Simulation summary

## In2Ga3Ge [Pm]
MACE-MPA-0 (machine-learned potential) results
remark: doubtful: the cell and its end members may not have kept one structure
mixing enthalpy with respect to I4/mmm InGa2 and I4/mmm InGe2: 1.309 meV/atom